the gas-phase ligand exchange via proton transfer Al(CH3)2Cl + HN(CH3)2 → Al(N(CH3)2)(CH3)Cl + CH4 was studied in ωB97X-D3(BJ), where its internuclear separation of the reacting Al–C bond in the first reactant equals 1.94 Å, its Mayer bond order (MBO) of the reactive Al–C bond in the first reactant equals 1.10, its q(Al) (Hirshfeld, reactant 1) equals 0.58 e, its length of the hydrogen–nitrogen bond that reacts in the second reactant equals 1.01 Å and its Mayer bond index for the H-N bond that reacts in the second reactant equals 0.98.
the transition state for the gas-phase protolysis reaction Al(CH3)2Cl + H2O2 → Al(CH3)(OOH)Cl + CH4 (singlet PES) was studied in ωB97X-D3(BJ), where its r(Al–C) for the bond being broken equals 2.10 Å, its Mayer bond order of the breaking Al–C bond equals 0.71, its r(H–O) for the bond being broken equals 1.19 Å, its Mayer bond order of the breaking H–O bond equals 0.49, its d(Al–O) of the forming bond equals 1.93 Å and its Mayer bond order of the forming Al-O bond equals 0.58.
Within ωB97X-D3(BJ), the pre-reaction complex of the gas-phase protolysis Al(CH3)ClF + HF → AlClF2 + CH4 (multiplicity: singlet) is found to have a distance between the Al and C atoms whose bond is broken in the reaction of 1.93 Å, an Al-C Mayer bond order (bond broken by the reaction) of 1.12, a distance between the H and F atoms whose bond is broken in the reaction of 0.96 Å, a H-F Mayer bond order (bond broken by the reaction) of 0.85, an Al–F separation for the bond created by the reaction of 2.03 Å and a Mayer bond order (MBO) of the Al–F bond created during the reaction of 0.37.
Within ωB97X-D3(BJ), the WH2(CH3)4···AlH2(CH3) product complex formed by gas-phase ligand exchange between WH(CH3)5 and AlH3 (multiplicity: singlet) is found to have an Al–C separation for the bond created by the reaction of 1.95 Å and a Mayer bond order (MBO) of the Al–C bond created during the reaction of 1.11.